Computed values

RP-phase Ca5Ti4O13, stress-free, space group Cmc21, the ideal Ruddlesden-Popper cell's axes a ≤ b, single domain at 0 K and fixed strain by DFT-PBEsol (remark: the same calculation in r2SCAN+rVV10 missed its lab check; the cell is polar, so this may be a frozen ferroelectric's response) → permittivity between fields of ±1 MV/cm (along b) 149, polarization induced by 1 MV/cm (along b, in the stiffer sense) 12.70 μC/cm², energy density stored at 1 MV/cm (along b, in the stiffer sense) 4.19 J/cm³, polarization induced by 1 MV/cm (along b, in the softer sense) 13.54 μC/cm², energy density stored at 1 MV/cm (along b, in the softer sense) 5.79 J/cm³
silanol-terminated SiO2 (α-cristobalite, (101) face) with 4.9 single ≡Si–OH sites per nm², N atom (in H3N2Ni; bonded to 2 H, N and Ni) of the adsorbed product of the step O-Ni(acac)* + N2H4 → O-Ni(NHNH2)* + Hacac (earlier: Ni(acac)2 binds at O-H and loses acac as Hacac), coverage 0.61 per nm² by r2SCAN ΔSCF on r2SCAN+rVV10 geometries (remark: not checked against measurements; the product may have lower forms) → core-level N 1s binding-energy shift (relative to N bonded to 2 H and N in gaseous N2H4) 1.97 eV, initial-state part of the N 1s shift (relative to N bonded to 2 H and N in gaseous N2H4) 3.55 eV, final-state (screening) part of the N 1s shift (relative to N bonded to 2 H and N in gaseous N2H4) -1.58 eV
In-Ga-Zn oxide (amorphous, 2:1:3 metal atomic ratio), O atom (bonded to 4 In; 3.06 Å from the defect) at an O vacancy holding one H (charge -1; as H on metal; the missing O was bonded to 2 In and 2 Zn; nearest metals Zn at 1.7 Å, In at 1.8 Å, Zn at 2.0 Å, In at 2.4 Å and In at 3.5 Å) by DFT-r2SCAN (remark: not checked against measurements; a learned potential made the glass; it may ionize in a larger cell; metals trap two of the electrons, and in HSE06 such forms are almost never as stable as charge +1; without the cell's charged background, about 0.2 eV higher per unit of positive charge; with the core hole its sign may differ) → initial-state O 1s binding-energy shift (relative to its element's mean in the defect-free film) -0.01 eV, initial-state O 1s binding-energy shift (relative to the same atom without the defect) -0.07 eV
hydroxylated MgO(111), with 13.1 bridging OH per nm², reaction O-H* + Si2Cl6 → O-Si(SiCl3)Cl2* + HCl (first ligand exchange; SiCl3 = trichlorosilyl), 0.91 nm² cell by r2SCAN+rVV10 → zero-point correction to the activation barrier (from the start of the path) 0.01 eV, zero-point correction to the transition-state energy (relative to the separated reactants) 0.01 eV, zero-point correction to the reaction energy (from the separated reactants to the separated products) -0.09 eV
amorphous Ga-Zn oxide (Ga:Zn = 2:1), nearest metal to an H on metal at interstitial H (charge -1) by r2SCAN ΔSCF (remark: not checked against measurements; a learned potential made the glass; without the cell's charged background, about 0.2 eV higher per unit of positive charge; some sites include a lasting rearrangement of the glass; most sites probably have a lower form) → core-level Ga 2p binding-energy shift (relative to its element's mean in the defect-free film, mean over 24 sites where that is Ga) -0.27 eV, core-level Ga 2p binding-energy shift (relative to its element's mean in the defect-free film, lowest of 24 sites where that is Ga) -1.00 eV, core-level Ga 2p binding-energy shift (relative to its element's mean in the defect-free film, highest of 24 sites where that is Ga) 0.25 eV, core-level Ga 2p binding-energy shift (relative to its element's mean in the defect-free film, mean over the 15 sites where it's bonded to 3 O and 1 H) -0.13 eV, core-level Ga 2p binding-energy shift (relative to its element's mean in the defect-free film, mean over the 8 sites where it's bonded to 4 O and 1 H) -0.44 eV, core-level Zn 2p binding-energy shift (relative to its element's mean in the defect-free film, mean over 8 sites where that is Zn) 0.11 eV
Si, (Zn_Si + Zn_Si) complex, net spin 2 μB at charge 0 and 1 μB at charge -1 by DFT-HSE06 (remark: the spin is unsure) → mass-weighted displacement ΔQ between the charge states (0/-1) 0.99 amu^½ Å, largest displacement of an atom between the charge states (0/-1) 0.06 Å
gas-phase dissociative ionization e⁻ + Si(OH)(OEt)2 → Si(OH)(OEt) + OEt⁺ (rearranged) + 2 e⁻ by CCSD(T)//ωB97X-D3(BJ) (remark: not checked against measurements) → thermochemical threshold energy at 0 K 9.15 eV
gaseous NbF4(NHtBu), name: (tert-butylamido)tetrafluoroniobium by ωB97M-V//ωB97X-D3(BJ) → change in the anion's energy on relaxing from the neutral's geometry -0.55 eV
InF3(01-12) surface, ligand transfer F* + SiCl4 → Cl* + SiFCl3, which hands Cl to a top In atom (originally bonded to 6 F; already with 1 Cl in place of as many F), 1.17 nm² cell by ωB97M-V//r2SCAN+rVV10 (remark: not checked against measurements; other bonds change too; the product has a lower form) → reaction energy (from the separated reactants to the separated products) -0.04 eV, desorption energy of the gaseous product 0.91 eV
amorphous gallium-zinc oxide (5:1 Ga:Zn), O atom (bonded to 1 Ga and 2 Zn at 1.79 to 1.91 Å), defect-free, quenched sample 7 by r2SCAN with semicore states (remark: such values missed their lab check; a learned potential made the glass) → quadrupole coupling C_Q of ¹⁷O 6.11 MHz
Al2La in Fd-3m, vacancies created by randomly removing Al atoms, 5.9 per 100 lattice sites, or 9% of the Al sites by DFT-PBEsol → typical distance from La to the nearest La 3.44 Å, typical distance from La to the nearest Al 3.29 Å, typical distance from Al to the nearest Al 2.81 Å
ALD surface step H2O* + I* → HI* + OH* on Mo(321) with 6.3 nm⁻² of preadsorbed I, 1.11 nm² cell by r2SCAN+rVV10//rev-vdW-DF2 (remark: the same calculation in rev-vdW-DF2 missed its lab check on clean surfaces' barriers; an adsorbed state may be short-lived) → reverse activation barrier from the separately adsorbed products 0.88 eV
In-Ga-Zn oxide (amorphous, 2:1:2 metal atomic ratio), Ga atom (bonded to 4 O; 3.74 Å from the defect) at an O vacancy holding one H (charge +1; as H on metal; the missing O was bonded to 2 In and 1 Zn; nearest metals In at 2.1 Å, Zn at 2.5 Å, Zn at 2.6 Å, In at 2.7 Å and Zn at 3.2 Å) by HSE06 on r2SCAN geometries (remark: such values missed their lab check; a learned potential made the glass) → quadrupole coupling C_Q of ⁷¹Ga 10.6 MHz
amorphous gallium-zinc oxide (1:2 Ga:Zn), O atom (neighbours Ga at 1.89 Å (which has 3 O), Zn at 1.99 Å (4 O), Zn at 2.03 Å (5 O), Zn at 2.22 Å (4 O); 3.15 Å from the defect) at an O vacancy (charge +1; the missing O was bonded to 2 Ga and 1 Zn; nearest metals Zn at 1.4 Å, Ga at 2.1 Å, Ga at 2.5 Å, Ga at 2.7 Å and Ga at 3.3 Å) by HSE06 on r2SCAN geometries (remark: a learned potential made the glass; this form is never the stable one in HSE06) → net s spin on the atom (in its PAW sphere) 0.006 electrons, net p spin on the atom (in its PAW sphere) 0.073 electrons
Mg-decorated Σ3(111)/[1-10] coherent twin GB in fcc-Rh, substituting for Rh, 3.2 solute atoms per nm² by DFT-r2SCAN → shortest Mg-Rh distance 2.68 Å, Bader charge of the Mg solute 1.61 e, expansion normal to the boundary, relative to the clean one 0.03 Å
the reaction SiN(C(CH3)(NCH3))(CH3)* → Me-amd* + Si* on Ni/Si-terminated NiSi(010) (axes b < a < c), Me-amd: N,N'-dimethylacetamidinate by RPBE//rev-vdW-DF2 → activation barrier from the adsorbed reactant 0.57 eV
cyclo[CCH2CH2CHCHCH2CH2CH] adsorbed on Ir(111) precovered with 3.7 N per nm², 1.61 nm² cell by rev-vdW-DF2 (remark: this method missed its lab check on clean surfaces; the clean surface's cell may differ in width) → change in adsorption energy from the clean surface (positive if weaker) 0.28 eV
adsorbate-free monoclinic HfO2(001) surface, ordered monolayer of the carboxylic acid C12H22O2 (R-COOH → RCOO* + H*, R = undec-10-enyl, H* on a surface anion), 3.79 molecules per nm², 1 per cell by r2SCAN+rVV10 on rev-vdW-DF2 geometries (remark: not checked against measurements; the surface may rebuild to a lower form; includes a rearrangement of the surface) → reaction energy per molecule (from the uncoated surface and the gas, negative if favourable) -3.49 eV
the reaction Rh(CH2CHCH2)(CO)2* → Rh(CH2CHCH2)(CO)* + CO* on Al/Rh-terminated RhAl(110) precovered with 2.0 CH2CHCH2 per nm², 1.01 nm² cell by RPBE//rev-vdW-DF2 → activation barrier from the adsorbed reactant 0.06 eV, energy of the transition state relative to the gas-phase reactant -0.65 eV, energy of the transition state less that on the clean surface, both relative to the gas 0.62 eV
GaAs in F-43m, Ge on As's site at the Ga core of the perfect 60° dislocation, Burgers vector 1/2⟨110⟩, line along ⟨110⟩, glide plane (111), core structure: glide set, with a 5/7 ring and a single period, one defect per 16.0 Å of line by dielectric-dependent r2SCAN hybrid on r2SCAN geometries (remark: the same calculation in r2SCAN missed its lab check in Si; includes the potential of a charged line, which depends on the cell) → binding energy to the dislocation (positive if they attract, charge -1) 0.50 eV
bare wurtzite ZnO(10-10), reaction H2O → OH* + H* (dissociative adsorption), 1.34 nm² cell by transition-state theory on HSE06-D3(BJ)//r2SCAN+rVV10 (remark: r2SCAN+rVV10 missed its lab check on barriers; a higher saddle may lie on the way; a lower path may exist) → log10 of the rate constant of crossing the barrier in s⁻¹ (from the adsorbed state, 100 °C) 6.9, log10 of the rate constant of crossing the barrier in s⁻¹ (from the adsorbed state, 200 °C) 8.3, log10 of the rate constant of crossing the barrier in s⁻¹ (from the adsorbed state, 300 °C) 9.2, log10 of the rate constant of crossing the barrier in s⁻¹ (from the adsorbed state, 400 °C) 9.8
C interstitial at the Σ11 (113)/[1-10] symmetric tilt GB in CoSi2 (fluorite structure), most stable interstitial site, one solute atom per 0.94 nm² by DFT-r2SCAN (remark: not checked against measurements; it's nearly two separate defects in one place) → segregation energy from its most stable form, which pushes one Co off its site into an interstice, in bulk CoSi2 (negative if bound) -0.83 eV
ordered Hf0.5Zr0.5O2 in P21, Ba_Zr center, an ordered alloy by DFT-r2SCAN → Bader charge of the Ba atom (defect charge 0) 1.55 e, Bader charge of the Ba atom (defect charge -2) 1.53 e
CH3CH(CH3)OH* → CH3C(CH3)OH* + H* on Ru(0001) precovered with 5.9 Cl/nm², 1.02 nm² cell by rev-vdW-DF2 (remark: the barrier may be too high, as the path starts above the reactants' lowest state; the barrier may be too low, as DFT didn't follow the whole path) → C-H distance in the transition state (breaking bond) 2.20 Å, magnitude of the transition state's imaginary frequency (rigid slab) 312 cm-1, net Bader charge on the adsorbate in the transition state 0.38 e, zero-point correction to the forward barrier -0.22 eV
H/Ge(100)-(2×1) (1 ML, one H per dimer atom), N atom (in C6H14N; bonded to 2 C, and to Ge of the surface) of the adsorbed product of the step Ge-H* + SiH3(NiPr2) → Ge-NiPr2* + SiH4, coverage 0.78 per nm² by r2SCAN on r2SCAN+rVV10 geometries (remark: the product may have lower forms) → Bader charge of N (ground state) -1.28 e, Bader charge of N (with the core hole, counting its charge) -1.20 e, adsorbate's gain of Bader electrons with the core hole (which overstates the charge transfer) 0.38
PtAl2 in Fm-3m, V_Pt–B complex, B next to 8 Al by DFT-r2SCAN → shortest B-Al distance 2.42 Å, distance of B from the nearest ideal Pt site (a vacated one) 0.00 Å
diffusion of the pair of substitutional Mg and a vacancy on Cu sites along the (211) twin boundary in θ-CuAl2 by RPBE (remark: not checked against measurements; the defect's lowest form includes an antisite, and might come apart; a path might leave an antisite behind; a lower path may exist) → migration barrier (along [01-1]) 1.59 eV, migration barrier (in the plane, perpendicular to [01-1]) 1.59 eV, migration barrier in the easiest direction minus the bulk's 0.65 eV, migration barrier in the easiest direction minus the bulk's, plus the segregation energy -0.17 eV
rutile SnO2 in P42/mnm, Hg on Sn's site, charge 0, spin 1, about D2h symmetry, nucleus: Hg with 6 O at 2.13 to 2.17 Å, part of the defect and with the most spin by PBEsol on HSE06 geometries → net spin on the atom (in its Voronoi cell) 0.433 electrons
S-substituted InN (P63mc, N-site dopant fraction 2.78%, dopant density 8.9×10²⁰ cm⁻³), periodic array of neutral dopants, at the undoped r2SCAN lattice, no spin-orbit coupling by TASK on r2SCAN geometries (remark: the same calculation in HSE06 missed its lab check) → calculated change in the band gap on doping (between the host-like band edges) 0.014 eV
single Sb atom adsorbed on clean AlN(10-10) by transition-state theory on r2SCAN+rVV10 (remark: this method missed its lab check on barriers) → rate per path of hopping in the easiest direction (25 °C) 18 s⁻¹, rate per path of hopping in the easiest direction (100 °C) 3100 s⁻¹, rate per path of hopping in the easiest direction (250 °C) 1.1e+06 s⁻¹, rate per path of hopping in the easiest direction (400 °C) 2.8e+07 s⁻¹
MoF6 on NH-terminated θ-TaN(0001), a complete NH layer occupying the next N sites, coverage 1.12 per nm², intact by r2SCAN+rVV10 (remark: not checked against measurements; an idealized termination; a bond of the surface opens) → adsorption energy (negative if bound) -1.91 eV
free-standing ZrO2 slab (parent phase: tetragonal P42/nmc, orientation: (101), cation layers: 5), indexed on a 3.6 × 3.6 × 5.2 Å cell, with 4 × (O replaced by NH) on each face per 45 Å² cell by one-shot HSE06 on r2SCAN+rVV10 orbitals and geometries (remark: not checked against measurements; sensitive to the arrangement of H; the k-mesh can miss a band edge) → ionisation energy (face with the higher vacuum level) 6.04 eV, ionisation energy (face with the lower vacuum level) 5.98 eV, electron affinity (face with the higher vacuum level) 1.03 eV, electron affinity (face with the lower vacuum level) 0.97 eV